crystal; symmetry; functional; minimum center-to-center spacing of two waveguides at a wavelength of 1550 nm [nm]
orthorhombic Li3ScTa2Ir3Ga2As; Imm2; MPB, on r²SCAN with the gap of HSE06; 803
In4Te7Se3; P2/m; MPB, on r²SCAN+rVV10 with the gap of HSE06; 876
trigonal W4B4Se11S; P-3m1; MPB, on r²SCAN+rVV10 with the gap of HSE06; 1033
SiSe2; P-3m1; MPB, on r²SCAN with the gap of HSE06; 1161
Ag2Zn2GeSiTe6; P21; MPB, on r²SCAN with the gap of HSE06; 1216
trigonal Ge2W2Mo3N4Te6S2; P3; MPB, on r²SCAN with the gap of HSE06; 946
hexagonal W7Se6S8; P-62c; MPB, on r²SCAN+rVV10 with the gap of HSE06; 975
zincblende gallium arsenide; -; MPB, on r²SCAN with the gap of HSE06; 1083
NaAgAs2Se4; Pc; MPB, on r²SCAN with the gap of HSE06; 1198
monoclinic AgCuSb2Se4; C2/c; MPB, on r²SCAN with the gap of HSE06; 972
hexagonal lithium borocarbide; P63/mmc; MPB, on r²SCAN with the gap of HSE06; 1070
trigonal zirconium disulfide; P-3m1; MPB, on r²SCAN with the gap of HSE06; 1158
AgCuCdSiSe4; I-4; MPB, on r²SCAN with the gap of HSE06; 1431
orthorhombic VReN4H4; Pmma; MPB, on r²SCAN+rVV10 with the gap of HSE06; 1055
trigonal W3MoB4Se11S; P-3m1; MPB, on r²SCAN+rVV10 with the gap of HSE06; 1017
CdGeTeSe; P3m1; MPB, on r²SCAN+rVV10 with the gap of HSE06; 936
rhombohedral GaSiSe; R-3m; MPB, on r²SCAN+rVV10 with the gap of HSE06; 1270
rhombohedral Cd3Ge2Te3Se2; R3m; MPB, on r²SCAN+rVV10 with the gap of HSE06; 817
monoclinic AgZnGaS3; Cm; MPB, on r²SCAN with the gap of HSE06; 1707
monoclinic Ag2Ge2Sb2Se5S; Pc; MPB, on r²SCAN with the gap of HSE06; 886
cubic LiTiPtGa; F-43m; MPB, on r²SCAN with the gap of HSE06; 771
monoclinic Mg2HgSe3; Cc; MPB, on r²SCAN+rVV10 with the gap of HSE06; 1754
tetragonal AgSi2BP4; I-42m; MPB, on r²SCAN with the gap of HSE06; 1006
triclinic CuGaGeSiAs2P2; P1; MPB, on r²SCAN with the gap of HSE06; 957